With WC, we obtain for a neutral La-on-Cd antisite in CaLaCd2 (Fm-3m) (32-atom cell, from the pure elements) (remark: doubtful: it includes the strain energy of another functional's geometry) a defect formation enthalpy ΔH_f of 1.37 eV.
With DFT-PBEsol, we obtain for a V_W (q = 0) center in alpha-WSi2 ((001) biaxial strain ε = -0.5%, 27-atom cell, W-rich limit) a defect formation enthalpy ΔH_f of 3.32 eV.
Calculations on a V_Si (q = 0) center (site 2 of 2) in NbSi2C3 (P3m1) (relative to the pure elements, supercell of 24 atoms) with SCAN (remark: doubtful: it includes the strain energy of another functional's geometry) yield a defect formation enthalpy ΔH_f of 5.02 eV.
With rev-vdW-DF2, we obtain for a V_Pb (q = 0) center in 2H-PbI2 ((0001) biaxial strain ε = -3%, 27-atom cell, Pb-rich limit) (remark: doubtful) a defect formation enthalpy ΔH_f of 3.10 eV.